Computed values

Formula; Symmetry; Case; Functional; Remark; Result
bare Mo(110); -; band of the Si-H stretch of SiH bonded to three Mo (2 modes per cell) at the reacting site after the step Si2H6 → SiH3* + SiH3*, 1.1 nm² cell; r2SCAN+rVV10; "such values missed their lab check in r2SCAN+rVV10; the product may have lower forms"; "harmonic wavenumber (intensity-weighted mean) 2194 cm-1; anharmonic wavenumber (Morse estimate) 2112 cm-1; harmonic wavenumber with D in place of H 1580 cm-1"
hydroxylated α-cristobalite SiO2(101) (single silanols, 4.9 OH/nm²); -; "band of the skeletal bend at CH bonded to two C and O (mixed with the skeletal bend at Hf bonded to five O; rock of CH3 bonded to C; the higher in wavenumber of 2 such; 4 modes per cell) at the reacting site after the step O-H* + Hf(OiPr)4 → O-Hf(OiPr)3* + iPrOH, A_cell = 1.6 nm²"; r2SCAN+rVV10; "such values missed their lab check in r2SCAN+rVV10; the product may have lower forms"; "harmonic wavenumber (intensity-weighted mean) 465 cm-1; harmonic wavenumber with D in place of H 414 cm-1"
2H-MoS2; P63/mmc; F on S's site next to O on S's site, 2H polytype, at the measured lattice, charge -1, Cs symmetry, local vibrational mode: the highest of 4; r²SCAN; -; "harmonic wavenumber 526 cm-1; harmonic wavenumber (¹⁸O in place of ¹⁶O at the defect's O) 504 cm-1"
hydroxylated m-HfO2(-111) with 2.3 terminal and 2.3 bridging OH groups per nm²; -; "band of the antisymmetric Si-Cl stretch of Cl bonded to Hf and Si (mixed with the antisymmetric Hf-O stretch of O bonded to three Hf and Si; antisymmetric Hf-O stretch of OH bonded to two Hf; one mode per cell) at the reacting site after the step O-H* + SiCl4 → O-SiCl3* + HCl, A_cell = 1.3 nm²"; GGA-PBEsol; "such values missed their lab check in r2SCAN+rVV10; the product may have lower forms; less sure, as it couples to atoms that were held"; harmonic wavenumber 427 cm-1
bare (0001)-oriented Ru; -; "band of the rock of CH3 bonded to C (mixed with the skeletal bend at CH bonded to two C and O; the 4th highest in wavenumber of 4 such; one mode per cell) at the reacting site after the step AlMe2(OiPr) → AlMe(OiPr)* + Me*, A_cell = 1.0 nm²"; r2SCAN+rVV10; "such values missed their lab check in r2SCAN+rVV10; the product may have lower forms"; "harmonic wavenumber 389 cm-1; harmonic wavenumber with D in place of H 329 cm-1"
β-Si3N4(10-10) with 4.5 NH2/nm² and 4.5 NH/nm²; -; "band of the Si-N stretch of NH2 bonded to Hf and Si (mixed with the rock of NH2 bonded to Hf and Si; one mode per cell) at the reacting site after the step N-H* + HfCl4 → N-HfCl3* + HCl, A_cell = 1.3 nm²"; rev-vdW-DF2; "such values missed their lab check in r2SCAN+rVV10; the product may have lower forms"; harmonic wavenumber 699 cm-1
gallium arsenide; -; Li-Zn pair (Li_{i}–Zn_{Ga}), charge 0, C2v symmetry, local vibrational mode: the 3rd highest of 3; HSE06 at r2SCAN's lattice; -; harmonic wavenumber (64-site cell, one k-point) 348 cm-1
diamond(111), with one H on each top C atom; -; loss peak (mostly the C-H stretch of CH bonded to three C) in the infrared difference spectrum (after less before, reacting groups only, field normal to the surface, 20 cm-1 line width) of the step C-H* + Hf(NMe2)4 → C-Hf(NMe2)3* + HNMe2, 0.9 nm² cell; r2SCAN+rVV10; the product may have lower forms; harmonic wavenumber 2929 cm-1